Simulation summary

DFT (LDA) predicts that Fe4Co (R-3m) (-2.4% biaxial strain in the (0001) plane) (remark: doubtful) has a density of states within about 0.2 eV of the Fermi energy of 1.529 states/eV per atom.

DFT-PBEsol predicts that Si$_{2}$GeSn (R3m) (-1.2% (0001) biaxial strain) has a density of states within about 0.2 eV of the Fermi energy of 0.098 states/eV per atom, a strain energy E$_{s}$ of 3.456 meV atom⁻¹ and a half-trace of the in-plane stress tensor (compression negative) of -1.849 GPa.

DFT-PBE gives Ag6SbBi (P-6m2) (on the lattice of Na6SbBi) (remark: doubtful) a density of states within about 0.2 eV of the Fermi energy of 0.299 states/eV per atom.

DFT-PBEsol gives body-centered cubic Nb a density of states within about 0.2 eV of the Fermi energy of 1.466 states/eV per atom and a mean Fermi velocity ⟨v$_{F}$⟩ of 5.799 10⁵ m/s.